DFT results

Calculations on a Zn atom (bonded to 4 O; 3.45 Å from the defect) at an O vacancy (charge 0; the missing O was bonded to 2 In and 2 Zn; nearest metals In at 1.7 Å, Zn at 1.8 Å, In at 2.4 Å, Ga at 3.0 Å and Zn at 3.5 Å) in glassy InGaZnO₄ with LAK on r²SCAN geometries (remark: such values missed their lab check; a learned potential made the glass; includes a lasting rearrangement of the glass) yield a ⁶⁷Zn NMR quadrupolar coupling parameter C_Q of 36.5 MHz.
Calculations on ML GaS atop polar ML α-In₂Se₃ (2×2 on √3×√3 cells, rotated by 30°, the polar layer strained to fit) with r²SCAN+rVV10 (remark: not checked against measurements) yield a biaxial strain of the α-In2Se3 layer of 2.53 %, a magnitude of the electrostatic potential step across a lone α-In2Se3 layer on this lattice of 1.314 V and a GaS layer biaxial strain of 0.00 %.
Calculations on HF* → F* + H* on CO-precovered Ru(0001) (3.9 CO/nm²) (simulation cell of 1.02 nm² in the surface plane) with harmonic transition-state theory on RPBE//rev-vdW-DF2 (remark: any barrier to entering the layer is left out) yield a log10 γ (reaction probability per gas-phase collision with the surface, no blocking by the layer, 300 °C) of -6.4.
Calculations on B at an interstitial site in cubic diamond (carbon) (q = +1, point group Cs, approximately C_2v) with RPBE at r²SCAN's lattice (remark: the structure may be metastable in r2SCAN) yield a shortest B–C bond length at the defect of 1.328 Å.
Calculations on a Ga atom (bonded to 4 O; to 5 O without the defect; 2.40 Å from the defect) at an O vacancy holding one H (charge -1; as H on metal; the missing O was bonded to 2 Ga and 1 Zn; nearest metals Ga at 1.8 Å, Zn at 2.0 Å, Ga at 2.4 Å, Zn at 2.5 Å and Zn at 3.1 Å) in amorphous In-Ga-Zn-O (In:Ga:Zn = 1:3:6) with r2SCAN meta-GGA (remark: such values missed their lab check; a learned potential made the glass; it may ionize in a larger cell; metals trap two of the electrons, and in HSE06 such forms are almost never as stable as charge +1) yield a ⁷¹Ga C_Q of 24.8 MHz and an asymmetry parameter η of the electric field gradient tensor of 0.87.
With r²SCAN+rVV10, we obtain for the reaction Si-O + H2S → Si-SH + H-O of one molecule with one Si-O bond in SiO₂ with an amorphous structure (reactant geometry with the molecule by one typical bond, r(Si–O) = 1.62 Å, θ(Si–O–Si) = 142°, CN(attacked Si) = 4 O, CN(leaving O) = 2 Si) (remark: a learned potential made the glass) a QTAIM charge of the attacked Si center of 3.25 e, a q_Bader(leaving O) of -1.64 e, a q_Bader(S of the molecule) of 0.07 e and a partial charge (Bader) on the transferred H of -0.02 e.
With r2SCAN meta-GGA, we obtain for Co substituting for Al in nickel monoaluminide (NiAl) [Pm3̄m] a relaxation volume in a 216-site supercell of -1.1 Å^3, a separation between the defect atom and its nearest Ni neighbour of 2.48 Å, a net atomic charge of the Co defect atom from Bader analysis of 0.15 e and a μ_Co of the defect atom (local, > 0 if aligned with the cell moment) of 1.95 μ_B.
Calculations on rhombohedral nickel carbide (r2SCAN-relaxed structure) with LAK yield a Fermi velocity averaged over the Fermi surface of 2.95 ×10⁵ m/s.